{"formula": "fluorite-type niobium dihydride", "sg": "Fm-3m, cubic", "xc": "derived from r2SCAN and from the RPA on formation and cohesion (on PBE's orbitals)", "RPA correction to the formation energy [eV/atom]": 0.06}
{"formula": "titanium vanadium boride Ti2VB6", "sg": "P6/mmm, hexagonal", "xc": "PBE", "shear modulus [GPa]": 248.8, "Young's modulus E [GPa]": 567}
{"formula": "BaMoSi2O6", "sg": "I4/m", "xc": "r2SCAN+U", "cell volume per atom [Å^3/atom]": 15}
{"formula": "Rb2Lu3AsS4", "sg": "R-3m, rhombohedral", "xc": "r²SCAN", "total magnetic moment per atom [μ_B/atom]": 0.0}
{"formula": "zinc beryllium nitride ZnBe2N2", "sg": "P-3m1, trigonal", "xc": "r²SCAN", "calculated band gap [eV]": 3.9}
{"formula": "ordered MgTe0.25Se0.75", "sg": "I-42m, tetragonal", "xc": "DD-RSH-CAM with spin-orbit coupling", "calculated band gap [eV]": 3.9}
{"formula": "nickel indium fluoride NiInF6", "sg": "C2, monoclinic", "case": "element: Li", "xc": "r2SCAN+U", "average binding energy E_b of Li in the voids of the host lattice [eV/atom]": 6.38, "V_avg for Li intercalation [V]": 6.38, "volume expansion upon Li insertion [%]": 6.1, "decomposition energy after filling with lithium (negative if stable) [meV atom⁻¹]": -6, "average lithium insertion voltage [V]": 6.38}
{"formula": "potassium metaarsenate", "sg": "C222_1, orthorhombic", "xc": "HSE06", "calculated minimum direct band gap [eV]": 5.62, "density ρ [g cm⁻³]": 2.96, "E_hull (compound itself excluded from the hull) [meV atom⁻¹]": 27}
{"formula": "rubidium lithium antimonide RbLi2Sb", "sg": "Fm-3m, cubic", "xc": "r²SCAN", "cell volume per atom [Å^3/atom]": 25}
{"formula": "zinc chromium fluoride ZnCrF5", "sg": "C2/c, monoclinic", "xc": "r2SCAN+U", "cell volume per atom [Å^3/atom]": 12}
{"formula": "potassium iron arsenide KFe2As2", "sg": "I4/mmm, tetragonal", "xc": "r²SCAN", "total magnetic moment per atom [μ_B/atom]": 0.0}
{"formula": "Ni3Zn intermetallic", "sg": "I4/mmm, tetragonal", "xc": "r²SCAN", "highest magnetic moment on any atom [Bohr magnetons]": 0.54, "μ_0M [T]": 0.34, "absolute spin polarisation at the Fermi level [%]": 43, "energy of the lowest non-ferromagnetic order relative to the ferromagnetic state [meV per magnetic atom]": 11}